Crystal & Space group & System & Functional & Computed E$_{g}$ [eV] \\
\hline
Pb3BeSSe3 & Cm & - & DFT-LDA & 0.88 \\
HfTa2VS8 & P2/m & - & HSE06+D3(BJ) & 0.00 \\
Ca$_{4}$CoNi$_{3}$Ga$_{8}$ & Cm, #8 & - & HSE & 0.00 \\
Sr$_{2}$Cr$_{3}$As$_{2}$O$_{2}$ & I4/mmm, #139 & spin-paired calculation & GGA-PBEsol & 0.00 \\
Ni$_{3}$Ag & Pm$\bar{3}$m, #221 & - & DFT-LDA & 0.00 \\
Mg$_{2}$TaN$_{3}$ & C2/c, #15 & +1.5% axial strain in the [010] direction & DD-RSH-CAM & 3.05 \\
Cr$_{4}$TiC$_{5}$ & R$\bar{3}$m, #166 & - & HSE & 0.00 \\
H2ZnF4 & C2/m & - & SCAN0 & 8.12 \\